DFT results

compound; space group; case; method; remark; result
rutile GeO2; P4_2/mnm; substitutional Fe on the Ge site, charge -1, spin 5/2, about D2h symmetry, nucleus: O with 3 Ge at 1.87 to 1.90 Å, 4.44 Å from the atom with the most spin, mean of 8 alike; r²SCAN on HSE06 geometries; -; "CQ(¹⁷O) 7.89 MHz; integrated spin magnetization in the atom's Voronoi volume 0.004 electrons"
reaction Ru(chd)(CO)3* → Ru(chd)(CO)2* + CO* on Al-terminated RuAl(100) precovered with 1.2 chd per nm²; -; 1.61 nm² cell, chd: 1,3-cyclohexadiene; harmonic transition-state theory on r²SCAN+rVV10//rev-vdW-DF2; "the same calculation in rev-vdW-DF2 missed its lab check on clean surfaces' barriers; the saddle has no imaginary mode on a rigid slab; any barrier to entering the layer is left out; DFT didn't follow the whole path; may be too fast, as any rise to the separated fragments isn't counted"; log10 of the reactive sticking probability at 300 °C, assuming no blocking by the layer -3.4
antipolar orthorhombic Pbca ZrO2; -; in-plane cell vectors of the polar phase's (011) plane scaled by -1% biaxial strain, own orientation of lowest energy; HSE06 on r²SCAN+rVV10 geometries; not checked against measurements; computed band-gap energy 5.51 eV
the reaction SiH3Cl* → SiH2Cl* + H* on Si-terminated NbSi2(10-12) precovered with 7.8 CH3O per nm²; -; 1.53 nm² cell; RPBE//rev-vdW-DF2; "the surface itself rearranges; the layer rearranges into a higher form than its reference, and a lower one may exist; the barrier may be far too high, as the top wasn't joined to the reactant; no saddle, as the path falls straight to the products"; "energy at the proposed path's maximum minus that of the non-interacting adsorbed products 0.80 eV; highest energy on the proposed pathway, relative to the vapour-phase reactant 1.94 eV"
single Mn adatom at a square-microfacet (A-type) step on the Pt(111) surface; -; -; RPBE; the same calculation in r2SCAN+rVV10 missed its lab check on metal adatoms; adsorption energy at the step foot, relative to the free atom (negative = bound) -4.276 eV
saddle point for the gas-phase MoF6 + GeH4 → MoHF5 + GeH3F ligand-exchange reaction; -; S = 0 pathway; ωB97X-D3(BJ); -; "length of the developing germanium–fluorine bond 2.09 angstrom; MBO(Ge···F) for the bond being formed 0.30"
amorphous indium gallium zinc oxide with an atomic ratio of In:Ga:Zn = 2:1:2; -; "In atom (neighbours O at 2.12, 2.13, 2.14, 2.17 and 2.17 Å; nearest metal Zn at 2.97 Å; 5.96 Å from the defect) at an O vacancy holding one H (charge 0; as H on metal; the missing O was bonded to 1 In and 3 Zn; nearest metals Zn at 1.8 Å, Zn at 2.3 Å, Zn at 2.3 Å, In at 3.1 Å and Zn at 3.6 Å)"; DFT-r2SCAN; "not checked against measurements; a learned potential made the glass; this method's Ga and In couplings were 30 to 70% too small in two measured radicals; the isotropic part lacks core polarization; this form is never the stable one in HSE06"; "¹¹⁵In Fermi contact hyperfine coupling 73.4 MHz; smallest-magnitude principal value of the ¹¹⁵In hyperfine tensor 70.0 MHz; middle eigenvalue of the In-115 hyperfine matrix (ordered by magnitude) 70.8 MHz; ¹¹⁵In hyperfine interaction along the principal axis of strongest coupling 79.3 MHz"
cubic MgZn3Se4; P-43m; substitutional O on the Se site, ordered alloy; DFT-HSE06; -; only stable charge state 0.00 e
Ag monomer on V(110); -; -; DFT-PBEsol; -; "closest V separation at the energetically most favourable adsorption site 2.61 angstrom; adsorption height at the most stable site, measured from the clean surface's topmost atom 2.11 angstrom; q_Bader at the most stable adsorption site -0.42 e; magnitude of the adatom's Hirshfeld magnetic moment (spin only) at the lowest-energy site 0.00 μ_B"
antipolar o-Hf0.5Zr0.5O2 (Pbca) with Sn substituted at 6.25% of the cation sites; -; polar-phase (001) in-plane lattice, ε∥ = -2%, this phase in its lowest-energy epitaxial orientation, single quasirandom Hf15Zr15Sn2O64 supercell; DFT-PBEsol; not checked against measurements; total energy difference with respect to the Pca2_1 ferroelectric film -39.0 meV per formula unit
zinc-blende AlAs; F-43m; Te on As's site next to a vacancy of Al, in its lowest form at each charge; DFT-r2SCAN; not checked against measurements; "lowest diagonal component of the elastic dipole tensor in its principal axes, for charge state -2 and a Fermi level at the valence band edge (positive if it swells the crystal) -2.0 eV; intermediate principal value of the elastic dipole tensor (positive = expansive) for charge state -2, Fermi level at the VBM 0.1 eV; P_max(q = -2, EF = E_VBM), largest eigenvalue of the elastic dipole tensor (positive = expansion) 0.1 eV"
first intermediate in the aqueous cleavage of the Si-N bond of Si(SiH3)2(NH2)-NHSiH3 (a cluster model of silicon-rich nitride) by water; -; "3 further explicit waters, in pure water, associative path; at this point: adduct"; ωB97M-V/SMD//B3LYP-D4; -; "Si-N Wiberg bond order (bond to the leaving group) 0.76; central Si atomic charge (IAO) 0.96 e; leaving N atom charge (IAO) -1.13 e; Wiberg bond index of the newly formed Si–O bond 0.53"
Ge on Si's site near the interface of SiO2 on Si0.75Ge0.25(001) strained to Si; -; 4-coordinated site (all O) in amorphous SiO2, 3.3 Å away from interface 2; HISS; "one site in one model; shallow levels aren't counted"; thermodynamically stable charge state for all Fermi levels in the Si0.75Ge0.25 gap 0.00 e
h-BN; P6_3/mmc; substitutional Be on the B site next to the H interstitial, at the measured lattice, charge 0, atom: N with 1 H at 1.03 Å, 2 B at 1.48 Å and 1 Be at 1.65 Å, 1.0 Å from the defect; HSE06 ΔSCF on r²SCAN geometries; such values missed their lab check; N 1s binding energy shift with respect to the pristine bulk 1.32 eV
4H-SiC; P6_3mc; substitutional B on the Si site next to substitutional F on the C site, 4H polytype, charge +1, spin 1/2, on the hexagonal site of Si and the quasi-cubic site of C, about C1 symmetry, nucleus: Si with 3 C at 1.84 to 1.85 Å, with the most spin; DD-PBE0 on HSE06 geometries; "this charge is never the stable one; the isotropic part lacks core polarization"; "²⁹Si a_iso -243 MHz; anisotropic ²⁹Si hyperfine constant b (A∥ = a + 2b) -55.9 MHz"
rhombohedral LaAlO3; R-3c; interstitial Ar; DD-RSH-CAM; "the carriers may be the host's own; r2SCAN misplaces the host's 4f levels; a lower state may be missing; the host's gap may be too wide; this method missed its lab check"; "transition level ε(2+/0) measured from the VBM 3.26 eV; transition level ε(2+/0) measured down from the CBM 3.16 eV"
the reaction Hf(N(CH3)2)3* → Hf(N(CH3)2)2* + N(CH3)2* on Si-terminated HfSi(210) (axes b < c < a); -; -; optB88-vdW//rev-vdW-DF2; this method puts whole depositions too far uphill; reaction energy for separately adsorbed reactants and products 0.89 eV
tetragonal P42/nmc phase of Hf0.5Zr0.5O2 with Si on 6.25% of the cation sublattice and charge-uncompensated vacancies on 1.56% of the O sublattice; -; σ = 0, single SQS configuration, Hf15Zr15Si2O63; HSE06 on r²SCAN+rVV10 geometries; "not checked against measurements; the tetragonal cell is distorted, and is tetragonal only on average"; "highest occupied electronic level measured from that of the polar Pca2_1 structure, with energies lined up at the anions 1.64 eV; E_CBM − E_CBM(polar Pca21 phase), aligned at the anions 0.09 eV"
Br-covered Ir(100) at a coverage of 3.4 Br atoms/nm², starting from the clean surface; -; cell area 1.18 nm²; RPBE//r²SCAN+rVV10; r2SCAN+rVV10 missed its lab check on level shifts; "surface work function 4.79 eV; work function change upon surface modification -0.62 eV"
ZnO; -; substitutional Ag on the Zn site next to substitutional Al on the Zn site, charge 0, C1 symmetry, local vibrational mode: the 5th highest of 8, mostly of atoms other than the defect's Al, in a phonon gap; DFT-r2SCAN; its lab check passed, but had no case like this; change in harmonic vibrational frequency on ¹⁸O labelling of one ¹⁶O lying 1.75 Å from the Al of the defect -6.4 cm^-1
Al replacing Si at the (114)[1-10] STGB in C11b WSi2; -; solute swapped for a Si atom 0.2 Å from the plane of the boundary, one per 0.82 nm² of boundary area; DFT-r2SCAN; not checked against measurements; E_seg relative to a substitutional site in bulk WSi2 (negative if bound) 0.16 eV
alpha-GeSe; -; substitutional Cu on the Ge site; DFT-HSE06; "may be too deep; less sure for a partly filled d or f shell; this method missed its lab check"; transition level ε(0/−) measured from the VBM 0.09 eV
Co; P63/mmc; cleavage through a sheet of Pt on Co sites in the (0001) plane, 4.78 Pt per nm² or 1 per 4 primitive cells of the plane, neutral cell, cut between atomic planes 1.98 Å apart; DFT-PBEsol; -; "maximum local magnetic moment at a rigid opening of 2.2 Å 1.76 μ_B; max. atomic magnetic moment (rigid cleavage, fully separated) 1.76 μ_B"
bilayer of boron phosphide on WSSe (S-W-Se from the bottom) midway between AbA Ba and AbA Cb stacking; -; atomic planes listed from the bottom, A/B/C for anions, layers strained to share one in-plane unit cell; HSE06-D3(BJ) on r²SCAN+rVV10 geometries; not checked against measurements; Δφ (electrostatic potential in vacuum, above minus below) 827.9 mV
polar orthorhombic (Pca21) HfO2 with S on 1.56% of the anion sites; -; lowest unconstrained ferroelectric switching pathway identified for 32 f.u., Hf32O63S supercell, zero external stress; DFT-PBEsol; not checked against measurements; polarization reversal barrier 44.5 meV per formula unit
calcium-doped Hf0.75Zr0.25O2 in the polar Pca2_1 phase, Ca on 6.25% of cation sites with compensating V_O on 3.12% of O sites; -; cell and ions relaxed to zero stress, single Hf23Zr7Ca2O62 SQS cell, single-domain state, 1 along the long axis, 3 along P measured from the fluorite phase; r²SCAN+rVV10; -; "clamped-ion e33 0.54 C/m2; internal-strain part of the piezoelectric stress constant e33 -1.76 C/m2; clamped-ion elastic constant C33 426 GPa"
amorphous In-Ga-Zn oxide (In:Ga:Zn = 5:1:6); -; "H atom (neighbours Ga at 1.68 Å (which has 4 O), In at 2.17 Å (4 O); nearest O at 2.59 and 2.62 Å) at an O vacancy holding two H (charge +2; as one H on metal and a hydroxyl; the missing O was bonded to 2 In and 1 Ga; nearest metals Ga at 1.8 Å, In at 2.3 Å, In at 2.4 Å, Zn at 3.4 Å and Zn at 3.7 Å)"; HSE06 on r²SCAN geometries; "such values missed their lab check, which had only other elements; a learned potential made the glass"; "C_Q (e²qQ/h) of ²H 0.063 MHz; quadrupole asymmetry parameter η 0.20"
Cu; Fm-3m; ordered alloy with Ir substituting for 1 of 16 Cu atoms, neutral Cu15Ir cell with Im-3m symmetry, [110] tension, lateral contraction and shears free to relax; DFT-r2SCAN; -; "[001] lateral strain at a longitudinal tensile strain of 1% -0.8 %; [001] lateral strain at a longitudinal tensile strain of 2.5% -2.1 %; [001] lateral strain at a longitudinal tensile strain of 5% -4.5 %; [001] lateral strain at a longitudinal tensile strain of 6.2% -5.8 %; [001] lateral strain at a longitudinal tensile strain of 7.5% -7.3 %; [001] lateral strain at a longitudinal tensile strain of 8.1% -8.0 %"
amorphous InGaZnO4 with 6.9 OH per nm²; -; "band of the W-F stretch of F bonded to W (the higher in wavenumber of 2 such; one mode per cell) at the reacting site after the step O-H* + O-WF5* → (O)2WF4* + HF (earlier: WF6 binds at O-H and loses F as HF), 1.2 nm² cell"; r²SCAN+rVV10; "not checked against measurements; one small patch, and a learned potential made the glass; the product may have lower forms"; infrared band strength per cell for out-of-plane polarisation 120 km/mol
tetragonal SrTiO3; I4/mcm; Tc on Ti's site, charge +2, spin 1/2, about C1 symmetry, nucleus: Sr with 12 O at 2.65 to 2.87 Å, 3.42 Å from the atom with the most spin; DFT-HSE06; some of the distortion may be the host's own; "CQ(⁸⁷Sr) 11.8 MHz; η 0.70; integrated spin magnetization in the atom's Voronoi volume 0.001 electrons"
amorphous Ga-Zn oxide (Ga:Zn = 1:1); -; "Zn atom (bonded to 4 O; 3.91 Å from the defect) at an O vacancy holding two H (charge +2; as one H on metal and a hydroxyl; the missing O was bonded to 2 Ga and 1 Zn; nearest metals Zn at 1.7 Å, Ga at 1.8 Å, Ga at 3.0 Å, Ga at 3.1 Å and Ga at 3.6 Å)"; DFT-r2SCAN; "such values missed their lab check; a learned potential made the glass; includes a lasting rearrangement of the glass"; "C_Q(⁶⁷Zn) -20.0 MHz; quadrupole asymmetry parameter η 0.54"
orthorhombic MgZnO2; Pmc2_1; substitutional Rh on the Zn site, ordered alloy; DFT-r2SCAN; -; "d_min(Rh–O), q = +3 1.85 angstrom; Rh displacement from the ideal lattice site, charge state +3 0.30 angstrom; d_min(Rh–O), q = +2 1.94 angstrom; Rh displacement from the ideal lattice site, charge state +2 0.32 angstrom; d_min(Rh–O), q = +1 2.05 angstrom; Rh displacement from the ideal lattice site, charge state +1 0.29 angstrom"